Within RPBE//rev-vdW-DF2, Ru(tmm)(CO)3* → Ru(CO)3* + tmm* on Ru(10-15) at a precoverage of 8.9 O per nm² (1.69 nm² cell, tmm: trimethylenemethane) (remark: the layer rearranges into a higher form than its reference, and a lower one may exist; an adsorbed state may be short-lived; the layer has a lower arrangement that the search missed; the search may have missed a lower arrangement of the layer) is found to have an activation barrier from the adsorbed reactant of 0.95 eV.
CH3CHCH2(a) → CH3CHCH(a) + H(a) on the Rh(100) facet was studied in rev-vdW-DF2 (remark: this method missed its lab check), where its activation barrier from the adsorbed reactant equals 0.35 eV and its energy of the transition state relative to the gas-phase reactant equals -1.08 eV.
Within optB88-vdW//rev-vdW-DF2, CH3* → CH2* + H* on CH3-precovered Ir(211) (8.2 CH3/nm²) (simulation cell of 1.09 nm² in the surface plane) (remark: the same calculation in rev-vdW-DF2 missed its lab check on clean surfaces' barriers; the barrier may be too high, as the path starts above the reactants' lowest state) is found to have an activation barrier from the adsorbed reactant of 0.64 eV and an energy of the transition state less that on the clean surface, both relative to the gas of 1.67 eV.
the reaction MoO2(CH3C(O)CHC(CH2)O)(acac)* → MoO2(acac)* + CH3C(O)CHC(CH2)O* on Mo(111) (acac: acetylacetonate) was studied in rev-vdW-DF2 (remark: this method missed its lab check), where its activation barrier from the adsorbed reactant equals 0.67 eV.